{"formula": "Ti2ZnN MAX phase", "case": "aluminum-for-zinc substitution (Al_Zn), 1 in every 8 substituted", "xc": "r²SCAN", "substitution energy [eV]": -0.63}
{"formula": "Cu2Al3", "sg": "P-3m1", "case": "Li substituting for Cu, 1 in 12", "xc": "PET-OMat-S (machine-learned potential)", "substitution energy [eV]": 0.52}